First-principles data

Langmuir–Hinshelwood step acac(a) + H2O(a) → Hacac(a) + OH(a) over Rh(100), Hacac: acetylacetone (enol), acac: acetylacetonate by harmonic transition-state theory on r²SCAN+rVV10//rev-vdW-DF2 (remark: the same calculation in rev-vdW-DF2 missed its lab check on barriers) => log10 k_fwd (s⁻¹ per site, unit coverages) at 200 °C 10.9, log10 k_fwd (s⁻¹ per site, unit coverages) at 300 °C 10.8, log10 k_fwd (s⁻¹ per site, unit coverages) at 400 °C 10.7, log10 kb (s⁻¹ per site, unit coverages) at 300 °C 9.3
reaction Ni(iPr-amd)2* → Ni(iPr-amd)* + iPr-amd* on Ni/Si-terminated NiSi(111) precovered with 2.6 H per nm², 1.54 nm² cell, iPr-amd: N,N'-diisopropylacetamidinate by harmonic transition-state theory on optB88-vdW//rev-vdW-DF2 (remark: the same calculation in rev-vdW-DF2 missed its lab check on clean surfaces' barriers; the layer rearranges into a higher form than its reference, and a lower one may exist; may be too fast, as any rise to the separated fragments isn't counted) => log10 k_fwd (s⁻¹) at 200 °C 11.8, log10 k_fwd (s⁻¹) at 300 °C 11.9, log10 k_fwd (s⁻¹) at 400 °C 12.0, log10 of the reactive sticking probability at 300 °C, assuming no blocking by the layer 0.0